DFT results

Compound & Case & Theory & Remark & Binding energy per adsorbed H2O relative to the pristine film (negative for favorable binding) [eV] \\
\hline
freestanding (010)-oriented antipolar Pbca Hf0.5Zr0.5O2 thin film with a thickness of 6 cation layers & indexed with a = 10.0 Å, b = 5.2 Å, c = 5.1 Å, alternating Hf/Zr layers, coverage of 2 H2O per 51 Å² surface cell on each side & r²SCAN+rVV10 & this method missed its lab check; the bare film is only metastable & -2.408 \\